Simulation summary

Ca2NI (space group P63/mmc), neutral N vacancy, 32-atom cell, from the pure elements | r²SCAN+D3(BJ) | formation energy 4.2 eV
CrIr (space group P4/mmm) | HSE06 | theoretical band gap 0.0 eV
AlGaGe2Mn2 (space group Imma) | PBEsol | volume 14 Å³ per atom
NbW (space group P4/nmm) | MACE-MPA-0 (machine-learned potential) | volume 17 Å³ per atom
HgSeTeZn (space group Pmn21) | r²SCAN-L | density of states within about 0.2 eV of the Fermi level 0.023 states/eV per atom
AsAuCa (space group P63mc), (11-20)-oriented surface, 8.8 Å thick | HISS | electron affinity 3.3 eV
AlCsSe2 (space group C2/c) | r2SCAN | volume 35 Å³ per atom
S3Se4Sn4Te (space group Pm), neutral S-site vacancy (V_S) (site 3 of 3), pure-element reservoirs, 24-atom supercell | LDA | formation energy 1.7 eV